DFT results

Calculations on the reaction BCl* → B* + Cl* (decomposition of an adsorbed fragment; the group's Cl moves to a surface Si atom that is bonded to its site) bridging neighbouring atoms of two dimers in one row (Si and Si) on (001)-(2×1) surface of Si, clean away from the reaction site (slab model with a 2.36 nm² lateral cell) with r2SCAN+rVV10 (remark: a state with two lone dangling bonds may have a lower, spin-polarized form; the surface rearranged as it relaxed) yield a ΔZPE of reaction of -0.01 eV.
Calculations on the reaction Cl* + H* → HCl(g) (recombinative desorption) at neighbouring atoms of two dimers in one row (Si-Cl and Ge-H) on otherwise H-covered Si0.5Ge0.5(001)-2×1, strained to the lattice of Si (−2.0%) (2.36 nm² cell) with r2SCAN+rVV10 (remark: a state with two lone dangling bonds may have a lower, spin-polarized form; one random arrangement of the alloy) yield a change in zero-point energy on reaction to the separated products of -0.07 eV.